hexagonal NiCo<sub>3</sub> in P6<sub>3</sub>/mmc was studied in r²SCAN, where its average on-site force constant of Co equals 173 N/m and its average on-site force constant of Ni equals 173 N/m.
orthorhombic SnMn<sub>2</sub>Se<sub>4</sub> in Pnma was studied in r2SCAN+rVV10, where its average on-site force constant of Mn equals 62 N/m, its average on-site force constant of Sn equals 198 N/m and its average on-site force constant of Se equals 105 N/m.
monoclinic RuCoBa<sub>2</sub>O<sub>6</sub> in C2/m was studied in r2SCAN+U, where its average on-site force constant of Ba equals 92 N/m, its average on-site force constant of Co equals 341 N/m, its average on-site force constant of Ru equals 557 N/m and its average on-site force constant of O equals 178 N/m.
Within r2SCAN+rVV10, Ba2SrS3 in P-3m1 is found to have an average on-site force constant of Ba of 78 N/m, an average on-site force constant of Sr of 74 N/m and an average on-site force constant of S of 68 N/m.
Within r²SCAN, double perovskite IrYBa<sub>2</sub>O<sub>6</sub> is found to have an average on-site force constant of Ba of 78 N/m, an average on-site force constant of Y of 236 N/m, an average on-site force constant of Ir of 690 N/m and an average on-site force constant of O of 159 N/m.
orthorhombic GaLi<sub>3</sub>SiO<sub>5</sub> in Pna2<sub>1</sub> was studied in r²SCAN, where its average on-site force constant of Li equals 77 N/m, its average on-site force constant of Ga equals 394 N/m, its average on-site force constant of Si equals 737 N/m and its average on-site force constant of O equals 288 N/m.
orthorhombic SrGeO<sub>3</sub> in P2<sub>1</sub>2<sub>1</sub>2<sub>1</sub> was studied in r²SCAN, where its average on-site force constant of Sr equals 98 N/m, its average on-site force constant of Ge equals 583 N/m and its average on-site force constant of O equals 238 N/m.
Within r2SCAN+rVV10, monoclinic Mn<sub>2</sub>TeS<sub>6</sub> in C2/m is found to have an average on-site force constant of Mn of 193 N/m, an average on-site force constant of Te of 158 N/m and an average on-site force constant of S of 114 N/m.
Within r2SCAN+U, Ca2MnFeO5 in Pnma is found to have an average on-site force constant of Ca of 125 N/m, an average on-site force constant of Mn of 324 N/m, an average on-site force constant of Fe of 344 N/m and an average on-site force constant of O of 181 N/m.
A15 AuZr<sub>3</sub> was studied in r²SCAN, where its average on-site force constant of Zr equals 120 N/m and its average on-site force constant of Au equals 96 N/m.
Within r2SCAN+U, orthorhombic CrLi<sub>3</sub>O<sub>4</sub> in P2<sub>1</sub>2<sub>1</sub>2<sub>1</sub> is found to have an average on-site force constant of Li of 72 N/m, an average on-site force constant of Cr of 733 N/m and an average on-site force constant of O of 232 N/m.
triclinic CuC<sub>2</sub>S<sub>2</sub>O<sub>6</sub>F<sub>6</sub> in P-1 was studied in r2SCAN+rVV10, where its average on-site force constant of Cu equals 193 N/m, its average on-site force constant of C equals 765 N/m, its average on-site force constant of S equals 1207 N/m, its average on-site force constant of O equals 383 N/m and its average on-site force constant of F equals 283 N/m.
rhombohedral K<sub>2</sub>ZnSe<sub>2</sub>O<sub>6</sub> in R-3m was studied in r²SCAN, where its average on-site force constant of K equals 41 N/m, its average on-site force constant of Zn equals 110 N/m, its average on-site force constant of Se equals 586 N/m and its average on-site force constant of O equals 214 N/m.
Within r²SCAN, monoclinic Al<sub>4</sub>MnZnSe<sub>8</sub> in C2 is found to have an average on-site force constant of Zn of 89 N/m, an average on-site force constant of Mn of 105 N/m, an average on-site force constant of Al of 172 N/m and an average on-site force constant of Se of 134 N/m.
AlB2-type Ga<sub>2</sub>Ba in P6/mmm was studied in r²SCAN, where its average on-site force constant of Ba equals 47 N/m and its average on-site force constant of Ga equals 75 N/m.
rhombohedral LiMn<sub>3</sub>H<sub>6</sub>Se<sub>8</sub>O<sub>24</sub> in R-3 was studied in r2SCAN+U, where its average on-site force constant of Li equals 37 N/m, its average on-site force constant of Mn equals 337 N/m, its average on-site force constant of H equals 213 N/m, its average on-site force constant of Se equals 536 N/m and its average on-site force constant of O equals 275 N/m.
rhombohedral Sc<sub>2</sub>GeSe in R-3m was studied in r²SCAN, where its average on-site force constant of Sc equals 108 N/m, its average on-site force constant of Ge equals 142 N/m and its average on-site force constant of Se equals 100 N/m.
Within r2SCAN+U, trigonal IrScFeO<sub>6</sub> in P-31c is found to have an average on-site force constant of Fe of 141 N/m, an average on-site force constant of Sc of 227 N/m, an average on-site force constant of Ir of 682 N/m and an average on-site force constant of O of 211 N/m.
Within r²SCAN, tetragonal TiAlN<sub>2</sub> in P4/mmm is found to have an average on-site force constant of Al of 179 N/m, an average on-site force constant of Ti of 266 N/m and an average on-site force constant of N of 258 N/m.
Within r²SCAN, orthorhombic ZnTm<sub>2</sub>S<sub>4</sub> in Pnma is found to have an average on-site force constant of Tm of 135 N/m, an average on-site force constant of Zn of 108 N/m and an average on-site force constant of S of 122 N/m.
orthorhombic In<sub>2</sub>Ba<sub>3</sub>P<sub>4</sub> in Pnnm was studied in r2SCAN+rVV10, where its average on-site force constant of Ba equals 71 N/m, its average on-site force constant of In equals 114 N/m and its average on-site force constant of P equals 100 N/m.
Within r2SCAN+U, ZnMnCr2O6 in R3 is found to have an average on-site force constant of Zn of 154 N/m, an average on-site force constant of Mn of 450 N/m, an average on-site force constant of Cr of 359 N/m and an average on-site force constant of O of 234 N/m.
Within r2SCAN+rVV10, rock-salt RbBr is found to have an average on-site force constant of Rb of 30 N/m and an average on-site force constant of Br of 29 N/m.
Cu2MgSiTe3S in Cm was studied in r2SCAN+rVV10, where its average on-site force constant of Cu equals 66 N/m, its average on-site force constant of Mg equals 81 N/m, its average on-site force constant of Si equals 197 N/m, its average on-site force constant of Te equals 131 N/m and its average on-site force constant of S equals 149 N/m.